LaMnSbO6 (P312), -3% biaxial strain in the (10-10) plane | mTASK | largest local spin magnetic moment μ_spin: 3.126 μ_B
Sr2LaFeO6 (Fm-3m) | vdW-DF-cx (remark: not the ground state) | largest local spin magnetic moment μ_spin: 2.428 μ_B
CsNdSe₂ (R3̄m, No. 166), constrained to the CsNdS₂ lattice | HSE06 | largest local spin magnetic moment μ_spin: 2.994 μ_B
BaCoF₆ (R3̄m, No. 166) | mBEEF | largest local spin magnetic moment μ_spin: 3.400 μ_B